Calculated properties

formula & case & functional & remark & ¹⁷O isotropic hyperfine coupling constant [MHz] & ¹⁷O hyperfine tensor eigenvalue closest to zero [MHz] & intermediate-magnitude principal value of the ¹⁷O hyperfine tensor [MHz] & largest-magnitude principal component of the oxygen-17 hyperfine interaction [MHz] \\
\hline
Ga2O3 in the amorphous phase & O atom (neighbours Ga at 1.86 Å (which has 4 O), Ga at 1.88 Å (4 O), Ga at 1.92 Å (2 O); 2.72 Å from the defect) at an O vacancy with one H 2.1 Å away (charge 0; as H on metal; the missing O was bonded to 2 Ga; the metals nearest to the vacant site are Ga at 1.2 Å, Ga at 2.2 Å, Ga at 3.2 Å, Ga at 3.5 Å and Ga at 3.5 Å) & HSE06 on r2SCAN geometries & not checked against measurements; a learned potential made the glass; this form is never the stable one in HSE06 & -50.5 & -45.5 & -45.7 & -60.4 \\
amorphous gallium-zinc oxide (2:1 Ga:Zn) & O atom (neighbours Ga at 1.87 Å (which has 4 O), Zn at 2.02 Å (3 O), Zn at 2.10 Å (4 O), Ga at 2.31 Å (4 O); 2.75 Å from the defect) at an O vacancy holding one H (charge 0; as H on metal; the missing O was bonded to 2 Ga and 1 Zn; nearest metals Zn at 1.7 Å, Ga at 1.8 Å, Ga at 2.2 Å, Zn at 3.8 Å and Zn at 3.8 Å) & HSE06 on r2SCAN geometries & not checked against measurements; a learned potential made the glass; the structure isn't a minimum in HSE06; it may ionize in a larger cell; this form is never the stable one in HSE06 & -118 & -109 & -109 & -136 \\